Computed values

## barium chromium fluoride (BaCrF6) (C2/m)
r2SCAN+U results
EFG tensor eigenvalue Vzz for Ba: -4.03 ×10²¹ V/m²
Ba-site field-gradient asymmetry parameter: 0.56
absolute value of eQV_zz/h at the barium nucleus: 23.0 MHz
position of the highest-frequency peak in the barium NQR spectrum: 12.1 MHz
EFG tensor eigenvalue Vzz for Cr: -11.2 ×10²¹ V/m²
Cr-site field-gradient asymmetry parameter: 0.22

## intermetallic La4Pd12Cu (Im-3m)
r²SCAN results
EFG tensor eigenvalue Vzz for La: -1.92 ×10²¹ V/m²
La-site field-gradient asymmetry parameter: 0.00
absolute value of eQV_zz/h at the lanthanum nucleus: 9.56 MHz
position of the highest-frequency peak in the lanthanum NQR spectrum: 2.05 MHz
EFG tensor eigenvalue Vzz for Cu: 0.00 ×10²¹ V/m²

## In4I3Br (P2/c)
r2SCAN+rVV10 results
EFG tensor eigenvalue Vzz for Br: 4.65 ×10²¹ V/m²
Br-site field-gradient asymmetry parameter: 0.73
absolute value of eQV_zz/h at the bromine nucleus: 34.7 MHz
position of the highest-frequency peak in the bromine NQR spectrum: 18.8 MHz

## intermetallic YZrGa4 (I-4m2)
r²SCAN results
EFG tensor eigenvalue Vzz for Y: 1.48 ×10²¹ V/m²
Y-site field-gradient asymmetry parameter: 0.00
EFG tensor eigenvalue Vzz for Zr: -0.11 ×10²¹ V/m²
Zr-site field-gradient asymmetry parameter: 0.00
absolute value of eQV_zz/h at the zirconium nucleus: 0.468 MHz
position of the highest-frequency peak in the zirconium NQR spectrum: 0.140 MHz

## magnesium mercury selenide (MgHgSe2) (Pmn21)
r2SCAN+rVV10 results
EFG tensor eigenvalue Vzz for Mg: -0.169 ×10²¹ V/m²
Mg-site field-gradient asymmetry parameter: 0.98
absolute value of eQV_zz/h at the magnesium nucleus: 0.815 MHz
position of the highest-frequency peak in the magnesium NQR spectrum: 0.216 MHz

## scandium iridium platinum silicide (Sc2Ir3PtSi4) (P-4m2)
r²SCAN results
EFG tensor eigenvalue Vzz for Sc: 3.06 ×10²¹ V/m²
Sc-site field-gradient asymmetry parameter: 0.11
absolute value of eQV_zz/h at the scandium nucleus: 16.3 MHz
position of the highest-frequency peak in the scandium NQR spectrum: 3.49 MHz

## intermetallic Y4CoRh (C2/c)
r²SCAN results
EFG tensor eigenvalue Vzz for Co: -1.63 ×10²¹ V/m²
Co-site field-gradient asymmetry parameter: 0.50
absolute value of eQV_zz/h at the cobalt nucleus: 16.5 MHz
position of the highest-frequency peak in the cobalt NQR spectrum: 3.45 MHz
EFG tensor eigenvalue Vzz for Rh: 7.03 ×10²¹ V/m²
Rh-site field-gradient asymmetry parameter: 0.32

## cesium sodium barium fluoride (Cs2Na2BaF7) (C2/m)
r²SCAN results
EFG tensor eigenvalue Vzz for Cs: -1.35 ×10²¹ V/m²
Cs-site field-gradient asymmetry parameter: 0.52
absolute value of eQV_zz/h at the cesium nucleus: 0.112 MHz
position of the highest-frequency peak in the cesium NQR spectrum: 0.023 MHz
EFG tensor eigenvalue Vzz for Na: 0.69 ×10²¹ V/m²
Na-site field-gradient asymmetry parameter: 0.73

## intermetallic ZrTiAl (Cmcm)
r²SCAN results
EFG tensor eigenvalue Vzz for Zr: -5.48 ×10²¹ V/m²
Zr-site field-gradient asymmetry parameter: 0.31
absolute value of eQV_zz/h at the zirconium nucleus: 23.3 MHz
position of the highest-frequency peak in the zirconium NQR spectrum: 6.87 MHz
EFG tensor eigenvalue Vzz for Ti: 1.75 ×10²¹ V/m²
Ti-site field-gradient asymmetry parameter: 0.36

## intermetallic CaIn5Al (P4/mmm)
r²SCAN results
EFG tensor eigenvalue Vzz for Ca: 0.01 ×10²¹ V/m²
EFG tensor eigenvalue Vzz for Al: 0.06 ×10²¹ V/m²
Al-site field-gradient asymmetry parameter: 0.00
absolute value of eQV_zz/h at the aluminum nucleus: 0.202 MHz
position of the highest-frequency peak in the aluminum NQR spectrum: 0.060 MHz

## intermetallic Hf6RuZn (I4/mmm)
r²SCAN results
EFG tensor eigenvalue Vzz for Ru: -1.86 ×10²¹ V/m²
Ru-site field-gradient asymmetry parameter: 0.00
absolute value of eQV_zz/h at the ruthenium nucleus: 20.6 MHz
position of the highest-frequency peak in the ruthenium NQR spectrum: 6.19 MHz
EFG tensor eigenvalue Vzz for Zn: -2.96 ×10²¹ V/m²
Zn-site field-gradient asymmetry parameter: 0.00

## silver rhenium bromide (Ag3ReBr8) (C222)
r2SCAN+rVV10 results
EFG tensor eigenvalue Vzz for Re: 1.47 ×10²¹ V/m²
Re-site field-gradient asymmetry parameter: 0.81
absolute value of eQV_zz/h at the rhenium nucleus: 69.0 MHz
position of the highest-frequency peak in the rhenium NQR spectrum: 18.8 MHz

## Y2Sc2CSb2 (I4/mmm)
r²SCAN results
EFG tensor eigenvalue Vzz for C: 1.05 ×10²¹ V/m²
C-site field-gradient asymmetry parameter: 0.00
EFG tensor eigenvalue Vzz for Sb: -0.29 ×10²¹ V/m²
Sb-site field-gradient asymmetry parameter: 0.00
absolute value of eQV_zz/h at the antimony nucleus: 3.87 MHz
position of the highest-frequency peak in the antimony NQR spectrum: 1.16 MHz

## TlUO3Cl (P21/m)
r2SCAN+rVV10 results
EFG tensor eigenvalue Vzz for Tl: 3.49 ×10²¹ V/m²
Tl-site field-gradient asymmetry parameter: 0.44
EFG tensor eigenvalue Vzz for U: 59.4 ×10²¹ V/m²
U-site field-gradient asymmetry parameter: 0.93
EFG tensor eigenvalue Vzz for Cl: -5.52 ×10²¹ V/m²
Cl-site field-gradient asymmetry parameter: 0.31

## intermetallic Co5Pd (C2/m)
r²SCAN results
EFG tensor eigenvalue Vzz for Pd: 1.59 ×10²¹ V/m²
Pd-site field-gradient asymmetry parameter: 0.30
absolute value of eQV_zz/h at the palladium nucleus: 25.3 MHz
position of the highest-frequency peak in the palladium NQR spectrum: 7.46 MHz

## LuSeAt (Pmmn)
r2SCAN+rVV10 results
EFG tensor eigenvalue Vzz for Lu: -0.81 ×10²¹ V/m²
Lu-site field-gradient asymmetry parameter: 0.09
absolute value of eQV_zz/h at the lutetium nucleus: 68.3 MHz
position of the highest-frequency peak in the lutetium NQR spectrum: 14.6 MHz
EFG tensor eigenvalue Vzz for Se: 1.65 ×10²¹ V/m²
Se-site field-gradient asymmetry parameter: 0.58

## Y12Ni6Ag (Im-3)
r²SCAN results
EFG tensor eigenvalue Vzz for Ag: 0.00 ×10²¹ V/m²

## C22H32N2NiO10 (P1)
r2SCAN+rVV10 results
EFG tensor eigenvalue Vzz for Ni: -5.09 ×10²¹ V/m²
Ni-site field-gradient asymmetry parameter: 0.80
absolute value of eQV_zz/h at the nickel nucleus: 19.9 MHz
position of the highest-frequency peak in the nickel NQR spectrum: 11.0 MHz

## rubidium ytterbium magnesium arsenide (Rb2YbMgAs2) (P-4m2)
r2SCAN+rVV10 results
EFG tensor eigenvalue Vzz for Rb: 0.76 ×10²¹ V/m²
Rb-site field-gradient asymmetry parameter: 0.24
absolute value of eQV_zz/h at the rubidium nucleus: 2.46 MHz
position of the highest-frequency peak in the rubidium NQR spectrum: 1.24 MHz
EFG tensor eigenvalue Vzz for Mg: 1.02 ×10²¹ V/m²
Mg-site field-gradient asymmetry parameter: 0.00

## Cs3Cu3Ta2S8 (C2)
r2SCAN+rVV10 results
EFG tensor eigenvalue Vzz for Ta: -10.7 ×10²¹ V/m²
Ta-site field-gradient asymmetry parameter: 0.94
absolute value of eQV_zz/h at the tantalum nucleus: 821 MHz
position of the highest-frequency peak in the tantalum NQR spectrum: 159 MHz

## InTi5Te8 (C2/m)
r2SCAN+rVV10 results
EFG tensor eigenvalue Vzz for In: -2.81 ×10²¹ V/m²
In-site field-gradient asymmetry parameter: 0.26
absolute value of eQV_zz/h at the indium nucleus: 52.4 MHz
position of the highest-frequency peak in the indium NQR spectrum: 8.69 MHz

## Zr4AsN3 (P63/mmc)
r²SCAN results
EFG tensor eigenvalue Vzz for As: -2.11 ×10²¹ V/m²
As-site field-gradient asymmetry parameter: 0.00
absolute value of eQV_zz/h at the arsenic nucleus: 15.9 MHz
position of the highest-frequency peak in the arsenic NQR spectrum: 7.95 MHz

## manganese cobalt antimonide (MnCo3Sb12) (R-3)
r²SCAN results
EFG tensor eigenvalue Vzz for Mn: 0.13 ×10²¹ V/m²
Mn-site field-gradient asymmetry parameter: 0.00
absolute value of eQV_zz/h at the manganese nucleus: 1.01 MHz
position of the highest-frequency peak in the manganese NQR spectrum: 0.304 MHz
EFG tensor eigenvalue Vzz for Co: -1.63 ×10²¹ V/m²
Co-site field-gradient asymmetry parameter: 0.69

## intermetallic Y5Al2Bi2 (Cmce)
r2SCAN+rVV10 results
EFG tensor eigenvalue Vzz for Al: 1.33 ×10²¹ V/m²
Al-site field-gradient asymmetry parameter: 0.12
absolute value of eQV_zz/h at the aluminum nucleus: 4.70 MHz
position of the highest-frequency peak in the aluminum NQR spectrum: 1.41 MHz
EFG tensor eigenvalue Vzz for Bi: 4.62 ×10²¹ V/m²
Bi-site field-gradient asymmetry parameter: 0.03